silicon (Si), Zn–In complex (ZnSi–InSi), charge 0, spin 1/2, about Cs symmetry, nucleus: Si with 3 Si at 2.32 to 2.36 Å and 1 In at 2.54 Å, 4.56 Å from the atom with the most spin, mean of 2 alike / PBEsol on HSE06 geometries (remark: the cell is far too small for this state) / net spin on the atom (in its Voronoi cell): 0.036 electrons
non-crystalline In–Ga–Zn oxide with [In]:[Ga]:[Zn] = 1:3:6, O atom (bonded to 1 In, 1 Ga and 2 Zn; 3.00 Å from the defect) at an O vacancy holding two H (charge 0; as two H on metals; the missing O was bonded to 1 In, 1 Ga and 2 Zn; nearest metals Ga at 1.8 Å, Zn at 1.8 Å, Zn at 2.5 Å, In at 2.9 Å and Zn at 3.5 Å) / r2SCAN meta-GGA (remark: such values missed their lab check; a learned potential made the glass; includes a lasting rearrangement of the glass) / quadrupole coupling C_Q of ¹⁷O: 2.46 MHz / field-gradient asymmetry η: 0.58
amorphous WO₃ slab with a surface OH density of 4.1 per nm², modeling the native oxide on tungsten, reaction Ru(C6H6)(chd) → Ru(C6H6)* + chd (Ru(C6H6)(chd) = (benzene)(1,3-cyclohexadiene)ruthenium), 1.46 nm² supercell / rev-vdW-DF2//r²SCAN+rVV10 (remark: not checked against measurements; its electronic state is in doubt; may be too low, as electrons probably enter the slab's coarsely sampled conduction band; one patch of a glass that a learned potential made) / reaction energy (from the separated reactants to the separated products): 0.69 eV
the gas-phase oxidative addition Ru(CH2CHCH2)2 + H2 → RuH2(CH2CHCH2)2 / transition-state theory with Eckart tunneling on PW6B95-D3(BJ)//ωB97X-D3(BJ) (remark: the same calculation in ωB97M-V missed its lab check on rates; in ωB97M-V at 300 °C it's limited by collisions, so only an upper bound; overstated, as the saddle lies below the reactants; may be far slower at low pressure) / log10 of the rate constant in cm³ molecule⁻¹ s⁻¹ (100 °C, high-pressure limit): -8.8 / log10 of the rate constant in cm³ molecule⁻¹ s⁻¹ (200 °C, high-pressure limit): -8.8 / log10 of the rate constant in cm³ molecule⁻¹ s⁻¹ (300 °C, high-pressure limit): -8.7 / log10 of the rate constant in cm³ molecule⁻¹ s⁻¹ (400 °C, high-pressure limit): -8.8